Within r2SCAN meta-GGA, Ba2Cu3Au (space group Fmmm, No. 69) is found to have a mean Bader charge (Ba) of 1.24 e, a mean Bader charge (Cu) of -0.48 e and a mean Bader charge (Au) of -1.03 e. Mn3In2Br8 (space group C2/m) was studied in r2SCAN+U+rVV10, where its mean Bader charge (Mn) equals 1.36 e, its mean Bader charge (In) equals 0.76 e and its mean Bader charge (Br) equals -0.70 e. BaGaSn2 (space group P2_1/m, No. 11) was studied in r2SCAN meta-GGA, where its mean Bader charge (Ba) equals 1.26 e, its mean Bader charge (Ga) equals -0.26 e and its mean Bader charge (Sn) equals -0.50 e. Sn4Sb3Se (space group Cmmm, No. 65) was studied in r2SCAN+rVV10, where its mean Bader charge (Sn) equals 0.51 e, its mean Bader charge (Sb) equals -0.40 e and its mean Bader charge (Se) equals -0.82 e. Zr3CSbN (space group P-3m1, No. 164) was studied in r2SCAN meta-GGA, where its mean Bader charge (Zr) equals 1.73 e, its mean Bader charge (C) equals -2.12 e, its mean Bader charge (Sb) equals -1.09 e and its mean Bader charge (N) equals -1.97 e. Within r2SCAN meta-GGA, CaRhIn (space group Pnma) is found to have a mean Bader charge (Ca) of 1.35 e, a mean Bader charge (Rh) of -1.38 e and a mean Bader charge (In) of 0.03 e. Within r2SCAN meta-GGA, MoMn8Ru3 (space group P3m1, No. 156) is found to have a mean Bader charge (Mo) of 0.36 e, a mean Bader charge (Mn) of 0.16 e and a mean Bader charge (Ru) of -0.55 e. Within r2SCAN+rVV10, Sr3InP (space group C2/m, No. 12) is found to have a mean Bader charge (Sr) of 1.32 e, a mean Bader charge (In) of -1.84 e and a mean Bader charge (P) of -2.11 e. Within r2SCAN meta-GGA, CuAs2 (space group P2_1/c, No. 14) is found to have a mean Bader charge (Cu) of 0.23 e and a mean Bader charge (As) of -0.12 e. Within r2SCAN+rVV10, C12H16CdN2O8 (space group C2/m, No. 12) is found to have a mean Bader charge (N) of -1.34 e, a mean Bader charge (H) of 0.37 e, a mean Bader charge (Cd) of 1.36 e, a mean Bader charge (C) of 0.46 e and a mean Bader charge (O) of -1.27 e. Within r2SCAN meta-GGA, DyPt2Si2 (space group I4/mmm, No. 139) is found to have a mean Bader charge (Dy) of 1.71 e, a mean Bader charge (Pt) of -1.35 e and a mean Bader charge (Si) of 0.50 e. BaAu4In3 (space group P4/mmm, No. 123) was studied in r2SCAN meta-GGA, where its mean Bader charge (Ba) equals 1.38 e, its mean Bader charge (Au) equals -0.73 e and its mean Bader charge (In) equals 0.52 e. CrVO4 (space group Imma, No. 74) was studied in r2SCAN+U, where its mean Bader charge (Cr) equals 1.95 e, its mean Bader charge (V) equals 2.34 e and its mean Bader charge (O) equals -1.07 e. Within r2SCAN meta-GGA, Ti6Nb2Mo (space group P-3m1, No. 164) is found to have a mean Bader charge (Ti) of 0.68 e, a mean Bader charge (Nb) of -0.91 e and a mean Bader charge (Mo) of -2.30 e. Ag6Ga2Al (space group P-1) was studied in r2SCAN meta-GGA, where its mean Bader charge (Ag) equals -0.19 e, its mean Bader charge (Ga) equals 0.06 e and its mean Bader charge (Al) equals 1.01 e. FePd3Pt2 (space group P2_1/m, No. 11) was studied in r2SCAN meta-GGA, where its mean Bader charge (Fe) equals 0.87 e, its mean Bader charge (Pd) equals -0.05 e and its mean Bader charge (Pt) equals -0.35 e. Fe3Al2B2 (space group P2/m, No. 10) was studied in r2SCAN meta-GGA, where its mean Bader charge (Fe) equals -0.63 e, its mean Bader charge (Al) equals 1.77 e and its mean Bader charge (B) equals -0.82 e. C3H4N3ORbS3 (space group P-1, No. 2) was studied in r2SCAN+rVV10, where its mean Bader charge (Rb) equals 0.87 e, its mean Bader charge (C) equals 0.75 e, its mean Bader charge (O) equals -1.24 e, its mean Bader charge (N) equals -1.31 e, its mean Bader charge (H) equals 0.54 e and its mean Bader charge (S) equals -0.05 e. Within r2SCAN meta-GGA, MgAl2GeN4 (space group I-42m, No. 121) is found to have a mean Bader charge (Mg) of 1.69 e, a mean Bader charge (Al) of 2.48 e, a mean Bader charge (Ge) of 2.03 e and a mean Bader charge (N) of -2.17 e. Ca6Bi2ON (space group Fm-3m, No. 225) was studied in r2SCAN meta-GGA, where its mean Bader charge (Ca) equals 1.35 e, its mean Bader charge (Bi) equals -2.22 e, its mean Bader charge (O) equals -1.58 e and its mean Bader charge (N) equals -2.05 e. Within r2SCAN meta-GGA, La3MgC (space group Pm-3m) is found to have a mean Bader charge (La) of 1.06 e, a mean Bader charge (Mg) of -1.16 e and a mean Bader charge (C) of -2.01 e. Within r2SCAN meta-GGA, FeIr4Ga3 (space group P4/mmm) is found to have a mean Bader charge (Fe) of 0.89 e, a mean Bader charge (Ir) of -0.88 e and a mean Bader charge (Ga) of 0.88 e. Within r2SCAN+rVV10, RbNaTl2I4 (space group P2/m) is found to have a mean Bader charge (Rb) of 0.80 e, a mean Bader charge (Na) of 0.88 e, a mean Bader charge (Tl) of 0.60 e and a mean Bader charge (I) of -0.72 e. PbZrS3 (space group Pnma, No. 62) was studied in r2SCAN meta-GGA, where its mean Bader charge (Pb) equals 1.09 e, its mean Bader charge (Zr) equals 2.21 e and its mean Bader charge (S) equals -1.10 e.